Calculated properties

Q: What does GGA-PBEsol give for hexagonal GaZr$_4$N$_3$(10$\bar{1}$0) (#194)?
A: The work function is 3.16 eV.

Q: What does r²SCAN give for orthorhombic YPtZn(101) (#62)?
A: The work function is 3.91 eV.

Q: What does GGA-PBEsol give for CrB-type zirconium monosilicide(111)?
A: The work function is 4.17 eV.

Q: What does r2SCAN+rVV10 give for tetragonal cerium tetraboride(111) (#127)?
A: The work function is 2.82 eV.

Q: What does r²SCAN give for orthorhombic La$_2$Pd$_3$Al$_2$(061) (#63)?
A: The work function is 3.38 eV.

Task: estimate the r²SCAN result for orthorhombic LiMg$_2$Ag$_2$(100) (#63).
Answer: work function 3.89 eV

Task: estimate the r2SCAN+rVV10 result for the (601) surface of Ba3Au4Sb4 (C2/m).
Answer: work function 3.71 eV

Q: What does r²SCAN give for bcc cobalt(211)?
A: The work function is 4.39 eV.
Measurements on Co (P63/mmc) find a work function of 5 eV (approximate mid-value of reported values).

Q: What does r²SCAN give for the (71-1) surface of HfZr4O (C2/c)?
A: The work function is 3.34 eV.

Q: What does r²SCAN give for the (010) surface of Sc2BiTe (Pbcm)?
A: The work function is 4.13 eV.

Task: estimate the r²SCAN result for the (311) surface of MoIr2 (Cmcm).
Answer: work function 4.97 eV

Task: estimate the r²SCAN result for hexagonal Sc$_4$InN$_3$(10$\bar{1}$0) (#194).
Answer: work function 3.05 eV